Simulation summary

According to PBEsol, Fe₆GaSn [P4/mmm, no. 123] (applied [100]–[001] shear of +1.5%) has a mean nearest-neighbor separation of 2.536 Å, a d_min(Sn–first shell) of 2.617 Å and a distance from tin to the furthest atom in its first coordination sphere of 2.669 Å.
According to PBE, HfGeO₄ [P4/mmm, no. 123] (in the unit cell of HfZrO₄) has a mean nearest-neighbor separation of 2.195 Å and a mean Ge-site bond distance (CN = 8) of 2.190 Å.
According to LDA, NbTa5 [Cmmm] (on the lattice of NbMo5) has a mean nearest-neighbor separation of 2.710 Å and a mean Ta-site bond distance (CN = 8) of 2.716 Å.
According to PBE, YInAlN₃ [P3m1, no. 156] (in the unit cell of ScInAlN₃) has a mean nearest-neighbor separation of 2.185 Å and a mean Y-site bond distance (CN = 6) of 2.298 Å.
At the PBE level, Ti₆GaPb [P6̄m2, no. 187] (+3% [112̄0] uniaxial strain, lateral dimensions fixed) shows a mean nearest-neighbor separation of 2.892 Å, a d_min(Pb–first shell) of 2.936 Å and a distance from lead to the furthest atom in its first coordination sphere of 3.016 Å.
According to PBE, BaNCTeCl [P2₁/m, no. 11] (+2.4% equibiaxial strain in (100), other strain components zero) has a mean nearest-neighbor separation of 2.100 Å, a d_min(C–first shell) of 1.184 Å and a distance from carbon to the furthest atom in its first coordination sphere of 1.184 Å.
According to r2SCAN, NbP [P-6m2] (-2.25% biaxial strain in the (10-10) plane, other dimensions held) has a mean nearest-neighbor separation of 2.499 Å, a d_min(Nb–first shell) of 2.499 Å and a distance from niobium to the furthest atom in its first coordination sphere of 2.506 Å.
According to PBEsol, ZrTiMo₄N₆ [P3̄m1, no. 164] (+2.25% equibiaxial strain in (0001), other strain components zero) has a mean nearest-neighbor separation of 2.185 Å, a d_min(Ti–first shell) of 2.154 Å and a distance from titanium to the furthest atom in its first coordination sphere of 2.154 Å.
At the PBEsol level, Pt₂LiIn [P4/mmm, no. 123] (in the unit cell of Pt₂CuIn) shows a mean nearest-neighbor separation of 2.754 Å and a mean Li-site bond distance (CN = 12) of 2.781 Å.
At the PBEsol level, Ti₂HfCN₂ [I4mm, no. 107] (+2.4% equibiaxial strain in (001), other strain components zero) shows a mean nearest-neighbor separation of 2.118 Å, a d_min(Hf–first shell) of 2.222 Å and a distance from hafnium to the furthest atom in its first coordination sphere of 2.237 Å.
At the PBE level, a freestanding sheet of InSbSe₃ (in the unit cell of BiSbSe₃) shows a mean nearest-neighbor separation of 2.806 Å, a thickness between the outermost atoms of 6.470 Å and a mean In-site bond distance (CN = 6) of 2.849 Å.
At the PBEsol level, BaFCl [P4/nmm, no. 129] (+2.25% equibiaxial strain in (001), other strain components zero) shows a mean nearest-neighbor separation of 2.834 Å, a d_min(Ba–first shell) of 2.650 Å and a distance from barium to the furthest atom in its first coordination sphere of 2.650 Å.